formula	symmetry	theory	result
Nb2AuIn	I4/mmm	DFT (r2SCAN)	nearest neighbours (Au–In) 2.84 Å; nearest neighbours (Nb–Nb) 2.84 Å
NH₄PdCl₃	P4̄m2, tetragonal	DFT (r2SCAN)	nearest neighbours (N–H) 1.03 Å; nearest neighbours (H–Cl) 2.44 Å; nearest neighbours (Pd–Cl) 2.46 Å